Q: What does scalar-relativistic CCSD(T) give for the Sc–Cu pair (neutral atoms, isolated) (lowest state found, referenced to the free atoms) (remark: not checked against measurements; less sure, as one determinant describes the pair poorly)?
A: The interaction potential at an internuclear distance of 0.25 Å is 6844.9 eV, the interaction potential at an internuclear distance of 1 Å is 72.95 eV, the interaction potential at an internuclear distance of 1.1 Å is 45.75 eV, the interaction potential at an internuclear distance of 1.2 Å is 28.59 eV, the interaction potential at an internuclear distance of 1.3 Å is 17.92 eV and the interaction potential at an internuclear distance of 1.4 Å is 11.32 eV.

Task: estimate the scalar-relativistic r2SCAN result for the Tc–Ag pair (neutral atoms, isolated) (lowest state found, referenced to the free atoms) (remark: not checked against measurements).
Answer: interaction potential at an internuclear distance of 0.35 Å 8095.2 eV, interaction potential at an internuclear distance of 0.4 Å 5554.5 eV, interaction potential at an internuclear distance of 0.45 Å 3948.1 eV, interaction potential at an internuclear distance of 0.5 Å 2905.5 eV, interaction potential at an internuclear distance of 0.6 Å 1663.2 eV and interaction potential at an internuclear distance of 0.7 Å 971.2 eV

Task: estimate the scalar-relativistic Hartree-Fock result for the Co–Sr pair (neutral atoms, isolated) (lowest state found, referenced to the free atoms) (remark: not checked against measurements).
Answer: interaction potential at an internuclear distance of 0.25 Å 10466.0 eV, interaction potential at an internuclear distance of 0.3 Å 6901.4 eV, interaction potential at an internuclear distance of 0.35 Å 4569.9 eV, interaction potential at an internuclear distance of 0.4 Å 3163.6 eV, interaction potential at an internuclear distance of 0.45 Å 2278.5 eV and interaction potential at an internuclear distance of 0.5 Å 1665.9 eV

Task: estimate the scalar-relativistic r2SCAN result for the In–Au pair (neutral atoms, isolated) (lowest state found, referenced to the free atoms) (remark: not checked against measurements).
Answer: interaction potential at an internuclear distance of 0.4 Å 8466.9 eV, interaction potential at an internuclear distance of 0.45 Å 5899.5 eV, interaction potential at an internuclear distance of 0.5 Å 4249.2 eV, interaction potential at an internuclear distance of 0.6 Å 2364.1 eV, interaction potential at an internuclear distance of 0.7 Å 1363.4 eV and interaction potential at an internuclear distance of 0.8 Å 807.2 eV